AlInCu₂O₄ in C2/m, No. 12 by DFT-PBEsol -> a-axis length 11.52 Å, b lattice parameter 3.053 Å, length of lattice vector c 5.425 Å, ρ 5.855 g/cm3, avg. NN distance rNN 1.887 Å, conventional-cell β 98.25 deg
BiTaK₂O₆ in P4/mmm, No. 123, 10 GPa by DFT-PBE -> a-axis length 4.039 Å, length of lattice vector c 8.080 Å, ρ 7.106 g/cm3, avg. NN distance rNN 2.161 Å, mean distance between the bismuth site and the 6 closest atoms 2.043 Å